First-principles data

B2 ZrIr by HSEsol -> spin moment of Ir 0.33 μB
cubic perovskite barium iridium trioxide by SCAN -> spin moment of Ir 0.29 μB
B2 LuIr (Pm-3m) by MS2 -> spin moment of Ir 0.00 μB
alpha-sodium iridate by PBE -> spin moment of Ir 0.45 μB; vs measured: ordered moment = 0.22 μB (for Ir, zigzag order, neutron diffraction)
cubic HoIr (Pm-3m) by vdW-DF3-opt2 (remark: 4f moments left out) -> spin moment of Ir 0.00 μB
rutile-type iridium(IV) oxide by B3LYP -> spin moment of Ir 0.11 μB